Crystal & System & Theory & Remark & XPS chemical shift ΔE_b of the In 3d level relative to its mean in the defect-free film [eV] \\
\hline
low-density non-crystalline InGaZnO4 (mass density 4.75 g/cm³) & In atom (with a share of the trapped electrons; neighbours O at 2.12, 2.18 and 2.18 Å; nearest metal Zn at 2.49 Å; 4.74 Å from the defect) at interstitial H (charge -1; as a hydroxyl; nearest metals Zn at 2.4 Å, In at 2.7 Å, In at 2.8 Å, Zn at 2.9 Å and In at 2.9 Å) & HSE06 ΔSCF on r²SCAN geometries & not checked against measurements; a learned potential made the glass; metals trap two of the electrons, and in HSE06 such forms are almost never as stable as charge +1; includes a lasting rearrangement of the glass; without the cell's charged background, about 0.2 eV higher per unit of positive charge & -0.43 \\